First-principles data

crystal  space group  system  functional  result
BaPd2SnSb  P21/m  (010) surface, 4.7 Å film  r2SCAN  average distance from each atom to its closest neighbor 2.754 Å; geometric slab thickness excluding atomic radii 2.830 Å; shortest interatomic contact 2.651 Å
Fe2Ge  -  film with its surfaces parallel to the (110) planes, about 11 Å thick, with Co for the outermost Fe  PBEsol  average distance from each atom to its closest neighbor 2.411 Å; vertical distance between the top and bottom atoms 8.962 Å; substituent–host NN distance in the slab 2.360 Å
CsAu2P  Cmcm  (110) surface, 8.7 Å film  HSE06  average distance from each atom to its closest neighbor 2.652 Å; geometric slab thickness excluding atomic radii 7.845 Å; shortest interatomic contact 2.278 Å
Ca2Cu3Ge  P63/mmc  (10-10) slab, 9.2 Å film  r2SCAN  average distance from each atom to its closest neighbor 2.649 Å; geometric slab thickness excluding atomic radii 8.067 Å; shortest interatomic contact 2.446 Å
Y2CuAl3  Cm  (0 1 0) slab, 8.9 Å film  r2SCAN  average distance from each atom to its closest neighbor 2.690 Å; geometric slab thickness excluding atomic radii 6.955 Å; shortest interatomic contact 2.458 Å
Hf2MoSi2  P4/mbm  (1 0 1) slab, 11.4 Å film  r2SCAN  average distance from each atom to its closest neighbor 2.533 Å; geometric slab thickness excluding atomic radii 10.66 Å; shortest interatomic contact 2.356 Å
Mg2Ni3As  P63/mmc  (10-10) slab, 12.9 Å film  r2SCAN  average distance from each atom to its closest neighbor 2.462 Å; geometric slab thickness excluding atomic radii 11.59 Å; shortest interatomic contact 2.256 Å
SrNiF6  R-3m  (11-20) slab, 7.1 Å film  HSE06  average distance from each atom to its closest neighbor 1.862 Å; geometric slab thickness excluding atomic radii 6.111 Å; shortest interatomic contact 1.743 Å
Sc5Ag4Zn  P4/mmm  (110) surface, 9.5 Å film  r2SCAN  average distance from each atom to its closest neighbor 2.852 Å; geometric slab thickness excluding atomic radii 7.328 Å; shortest interatomic contact 2.823 Å
TiW3  Fm-3m  (1 1 0) slab, 11.1 Å film  r2SCAN  average distance from each atom to its closest neighbor 2.686 Å; geometric slab thickness excluding atomic radii 9.014 Å; shortest interatomic contact 2.625 Å
Al3P2Sb  Imm2  (0 1 0) slab, 12.1 Å film  HSE06  average distance from each atom to its closest neighbor 2.400 Å; geometric slab thickness excluding atomic radii 10.46 Å; shortest interatomic contact 2.342 Å
TiTa4Mn5  P4/mmm  (110) surface, 6.4 Å film  PBEsol  average distance from each atom to its closest neighbor 2.558 Å; geometric slab thickness excluding atomic radii 4.367 Å; shortest interatomic contact 2.505 Å